Calculated properties

With r2SCAN+rVV10, we obtain for the band of the bend of OH bonded to Ge (the lower in wavenumber of 2 such; one mode per cell) at the reacting site after the step Ge-O-H* + Hf(NMe2)4 → Ge-O-Hf(NMe2)3* + HNMe2 (earlier: GeCl4 binds at O-H and loses Cl as HCl, then H2O replaces the grafted group's Cl with OH, releasing HCl (three times)) on α-cristobalite SiO2(101) slab bearing 4.9 single silanols (≡Si-OH) per square nanometer of surface (1.6 nm² surface cell) (remark: such values missed their lab check in r2SCAN+rVV10; the product may have lower forms) a ν̃_harm of 1194 1/cm and a vibrational wavenumber in the harmonic approximation with hydrogen exchanged for deuterium of 878 1/cm.

Calculations on an ordered monolayer of the phosphonic acid C2H7O3P (R-PO(OH)2 → RPO3H* + H*, R = ethyl, H* on a surface anion) on clean (10-10) facet of AlN with optB88-vdW on rev-vdW-DF2 geometries (remark: not checked against measurements; a small difference, which magnifies errors; at one density or more, protons moved, so the layer isn't quite the equation's product; at one density or more, the molecules pull a cation off the surface, and may etch it) yield a reaction energy per additional molecule as coverage goes from 3.24 to 4.32 nm⁻² (negative if favourable) of -3.3 eV.

With GGA-PBEsol, we obtain for a random distribution of Ti on the W sublattice of cubic tungsten (Im-3m) (defect-to-lattice-site ratio 3.0:100) a typical Ti–Ti nearest-neighbor distance of 5.35 Å, a typical nearest-neighbor distance from Ti to W of 2.72 Å and a typical W–W nearest-neighbor distance of 2.71 Å.

With DFT-LDA, we obtain for BeO in the flat-layer P6_3/mmc-type hexagonal structure (planarity imposed), 4.17% of cation sites occupied by Zn (cell and ions relaxed to zero stress, single Be46Zn2O48 SQS cell) (remark: not checked against measurements) a total energy difference with respect to the wurtzite phase of 326.2 meV per formula unit.

With HISS + transition-state theory with a kT/h prefactor, we obtain for O-vacancy defect near the interface of an amorphous HfO2 film on amorphous SiO2 (1.3 Å into the amorphous HfO2 from interface 2, total charge +1, reaction: H in the O vacancy → the vacancy + H on a nearby anion) (remark: one path at one site in one model; not checked against measurements) a log10 of the ZPE-corrected forward rate constant in s⁻¹ at 125 °C of -26.1, a log10 of the ZPE-corrected forward rate constant in s⁻¹ at 400 °C of -9.9, a log10(k_rev/s⁻¹) with zero-point energy correction at 125 °C of 10.7 and a log10(k_rev/s⁻¹) with zero-point energy correction at 400 °C of 11.8.

With r2SCAN+rVV10, we obtain for a gain peak (mostly the bend of CH bonded to two C and O) in the infrared difference spectrum (after less before, reacting groups only, field normal to the surface, 20 cm-1 line width) of the step AlMe2(OiPr) → AlMe(OiPr)* + Me* on bare (110)-oriented Mo (1.1 nm² surface cell) (remark: not checked against measurements; the product may have lower forms) an IR intensity gain per cell, expressed as a single line of equal peak height of 5.0 km/mol.

Calculations on an unsupported (110) nanosheet of 4 cation layers taken from the Pbcn polymorph of TiO2 (isostructural with α-PbO2) (hkl in the 4.5 × 5.5 × 4.9 Å cell setting, 2 H2O/35 Å² adsorbed on each face) with r2SCAN+rVV10 (remark: not checked against measurements) yield a mean QTAIM charge of the cations in cation plane 1 from the surface (top and bottom averaged) of 2.35 e and a mean QTAIM charge of the cations in cation plane 2 from the surface (top and bottom averaged) of 2.35 e.

With RPBE on rescaled r2SCAN geometries, we obtain for tetragonal zirconium trialuminide (I4/mmm) (D0₂₃ structure) (remark: not checked against measurements) an area-normalised bulk conductance in the ballistic limit ([010] direction, 300 K) of 0.428 ×10¹⁵ S/m².

Calculations on a single F atom adsorbed on clean RuO2(110) with rev-vdW-DF2 (remark: the same calculation in r2SCAN+rVV10 missed its lab check on barriers) yield a hopping barrier along the easiest diffusion direction of 0.938 eV and a hopping diffusion barrier E_hop along the next-easiest direction after the easiest of 2.690 eV.

With HSE06 ΔSCF on r2SCAN+rVV10 geometries, we obtain for a surface Hf atom (bonded to 6 O, and to Cl of the adsorbate; 1.1 Å below the adsorbate-free surface's top heavy atom) beside the adsorbed product of the step O-H* + Si2Cl6 → O-Si(SiCl3)Cl2* + HCl (SiCl3 = trichlorosilyl) on hydroxylated monoclinic HfO2(001), with 7.6 bridging OH per nm² (coverage 0.95 per nm²) (remark: its lab check passed, but had no case like this; the product may have lower forms; less sure for a transition metal in a compound) a Hf 4f7/2 BE shift from the substrate signal of -0.11 eV.

Calculations on B_1 on monolayer WSe2 with HSE06//r2SCAN+rVV10 (remark: the same calculation in r2SCAN+rVV10 missed its lab check on barriers; the adatom is metastable, as it's lower once it enters or rearranges the surface; it may sink or react before it hops) yield a hopping barrier along the easiest diffusion direction of 1.482 eV.

With HSE06 on r2SCAN geometries, we obtain for an O atom (bonded to 1 In and 2 Ga; 3.43 Å from the defect) at an O vacancy holding one H (charge +1; as H on metal; the missing O was bonded to 1 In and 2 Ga; nearest metals In at 1.6 Å, Ga at 1.9 Å, Ga at 3.2 Å, In at 3.2 Å and Ga at 3.3 Å) in a-In-Ga-O (cation ratio In:Ga = 2:1) (remark: such values missed their lab check; a learned potential made the glass; includes a lasting rearrangement of the glass) a C_Q (e²qQ/h) of ¹⁷O of 5.20 MHz.

Calculations on the TS3 structure for aqueous HF2⁻ cleavage of the Si-Si bond of the silicon cluster model Si(SiH3)F2-SiH3 (2 further explicit waters, etchant at 1 mol/L, associative path; at this point: Si-O forms and 3 H transfers) with B3LYP-D4/C-PCM yield a Si–Si(leaving group) distance of 4.156 Å, an imaginary-mode frequency ν_i (magnitude) of 634 1/cm, a d(Si–O) of the forming bond of 2.562 Å and an angle between the incoming and leaving groups at the reaction center of 96 degrees.

With HSE06 on r2SCAN geometries, we obtain for a Zn atom (bonded to 4 O; 2.60 Å from the defect) at interstitial H (charge +1; as a hydroxyl; nearest metals Zn at 2.4 Å, Zn at 2.6 Å, In at 2.7 Å, In at 2.9 Å and In at 2.9 Å) in amorphous In-Zn oxide (In:Zn = 2:1) (remark: such values missed their lab check; a learned potential made the glass; the sign means little, as η is near 1) a zinc-67 quadrupolar coupling C_Q of 27.8 MHz.

Calculations on (001)-oriented polar orthorhombic Hf0.5Zr0.5O2 (space group Pca2_1) between short-circuited titanium-terminated TiN(111) electrodes (8 cation planes thick, ordered alloy, rock-salt TiN strained to fit the film, abrupt single-domain model, polarization counted from cubic fluorite, with Ta in place of the metal of the electrode's first plane at its top interface, polarized toward the top interface, planes counted from the interface that the polarization points away from) with r2SCAN+rVV10 (remark: not checked against measurements) yield a local density of states at the Fermi energy in cation plane 1 of 0.19 per eV per cation, a local density of states at the Fermi energy in cation plane 2 of 0.0098 per eV per cation, a local density of states at the Fermi energy in cation plane 3 of 0.0012 per eV per cation, a local density of states at the Fermi energy in cation plane 4 of 0.00010 per eV per cation, a local density of states at the Fermi energy in cation plane 5 of 8.6e-05 per eV per cation and a local density of states at the Fermi energy in cation plane 6 of 0.00085 per eV per cation.

Calculations on Cl substituting for O paired with an O vacancy (Cl_O–V_O) in monoclinic zirconia (charge 0, spin 1/2, on the O site with 3 Zr at a mean 2.09 Å and the O site with 3 Zr at a mean 2.09 Å, about C1 symmetry, nucleus: Cl with 4 Zr at 2.42 to 3.11 Å and 2 O at 2.69 to 2.71 Å, part of the defect, 2.42 Å from the atom with the most spin) with DD-PBE0 on HSE06 geometries (remark: the isotropic part lacks core polarization) yield a Fermi contact term for ³⁵Cl of -1.66 MHz and a ³⁵Cl dipolar hyperfine constant T (A∥ = a_iso + 2T) of 1.59 MHz.

With DD-PBE0 on HSE06 geometries, we obtain for Mg substituting for Si (Mg_Si) in 3C-silicon carbide (3C polytype, charge -1, spin 1/2, about C3v symmetry, nucleus: Si with 4 C at 1.88 to 1.89 Å, 4.59 Å from the atom with the most spin, mean of 3 alike) a Voronoi spin population of the atom of 0.006 electrons.

With rev-vdW-DF2, we obtain for the band of the Ga-O stretch of O bonded to Ga and Ti (mixed with the Ti-O stretch of OH bonded to Ga and Ti; Ti-Cl stretch of Cl bonded to Ti; one mode per cell) at the reacting site after the step O-H* + TiCl4 → O-TiCl3* + HCl on amorphous InGaZnO4 with 6.9 OH/nm² (1.2 nm² surface cell) (remark: one small patch, and a learned potential made the glass; the product may have lower forms) an average interatomic distance in the bonds that stretch of 1.895 Å.

Calculations on Sn substituting for Te (Sn_Te) in cubic CdMg3Te4 (P-43m) (alloy with an ordered atomic arrangement) with HSE (remark: spin-orbit coupling matters here, and is left out; the host's gap may be too narrow) yield a (4+/2+) charge transition level above the VBM of 0.46 eV, a (4+/2+) charge transition level below the CBM of 2.29 eV, a (2+/0) charge transition level above the VBM of 1.00 eV, a (2+/0) charge transition level below the CBM of 1.75 eV, a (0/1-) charge transition level above the VBM of 1.70 eV and a (0/1-) charge transition level below the CBM of 1.05 eV.

With r2SCAN on r2SCAN+rVV10 geometries, we obtain for a C atom (bonded to H, 2 C and Mg; C-C 1.37 to 1.45 Å, C-Mg 2.52 Å; one of 2 alike) of intact adsorbed MgCp2 on Ge(100)-p(2×2) (clean, buckled dimers) (adsorption density 0.78 nm⁻²) (remark: partly dissociated, with a bond stretched by over 18%; less sure, as electrons probably drifted into a level that the hole pulls down) a Bader atomic charge q(C) in the core-hole final state, hole charge counted of -1.32 e and a change in adsorbate Bader electron population from the ground state to the core-hole state (overestimates electron transfer) of 0.33.

Calculations on the reaction H2* → 2 H* on Al/Rh-terminated RhAl(110) precovered with 15.8 Al per nm² (supercell area of 1.01 nm²) with harmonic transition-state theory on r2SCAN+rVV10//rev-vdW-DF2 (remark: the same calculation in rev-vdW-DF2 missed its lab check on clean surfaces' barriers; the surface itself rearranges) yield a log10 of the forward rate constant in s⁻¹ at 200 °C of 0.6, a log10 of the forward rate constant in s⁻¹ at 300 °C of 2.1, a log10 of the forward rate constant in s⁻¹ at 400 °C of 3.2, a log10 of the backward rate constant in site⁻¹ s⁻¹ at 300 °C and unit coverages of 5.3 and a log10 of the reactive sticking probability at 300 °C of -9.4.

Calculations on Cl at an interstitial site (Cl_i) in wurtzite gallium nitride (P6_3mc) (charge state +1, free-carrier scattering neglected, defect concentration 1 × 10²⁰ cm⁻³, directionally averaged) with PBEsol (partly with r2SCAN force constants) + T-matrix and Boltzmann transport (remark: the same calculation in r2SCAN missed its lab check on dopants that give free carriers; the defect's scattering is probably a little low) yield a κ_lat at 300 K with boundary scattering (L = 20 nm) of 14.6 W m⁻¹ K⁻¹, a κ_lat at 300 K with boundary scattering (L = 100 nm) of 28.5 W m⁻¹ K⁻¹ and a κ_lat at 300 K with boundary scattering (L = 1000 nm) of 44.5 W m⁻¹ K⁻¹.

Calculations on a surface Co atom (bonded to 9 Co, and to O of the adsorbate; 0.1 Å above the adsorbate-free surface's top heavy atom; one of 2 alike) beside the adsorbed product of the step OH* → O* + H* (earlier: OH is adsorbed alone) on adsorbate-free Co (0001) facet (adsorption density 1.19 nm⁻²) with PBEsol ΔSCF on r2SCAN+rVV10 geometries (remark: its calibration, in a metal, may not carry over; the product may have lower forms; about the mean of a spin-split line) yield a Co 2p3/2 core-level binding energy relative to E_F (calibrated against one experimental peak) of 778.36 eV.

Calculations on the gas-phase ligand exchange SiHCl3 + Ga(CH3)3 → SiHCl2CH3 + Ga(CH3)2Cl with transition-state theory with Eckart tunneling on ωB97M-V//ωB97X-D3(BJ) (remark: not checked against measurements) yield a log10(k_∞/k_coll) at 100 °C of -19.2, a log10(k_∞/k_coll) at 200 °C of -16.4, a log10(k_∞/k_coll) at 300 °C of -14.5 and a log10(k_∞/k_coll) at 400 °C of -13.2.